Computed values

Within HSE06 hybrid DFT, O vacancy decorated with 2 F atoms near the amorphous HfO2/amorphous SiO2 interface (depth in a-HfO2 = 2.7 Å, relative to interface 1) (remark: one site in one model; includes a wider rearrangement of the stack; a lower structure may be missing; not checked against measurements) is found to have a binding energy (positive if bound) relative to 2 separate atoms of interstitial F 4.7 Å into the amorphous HfO2 (Fermi level at the VBM of amorphous HfO2) of 4.07 eV and a binding energy (positive if bound) relative to 2 separate atoms of interstitial F 4.7 Å into the amorphous HfO2 (Fermi level at mid-gap of amorphous HfO2) of 1.83 eV.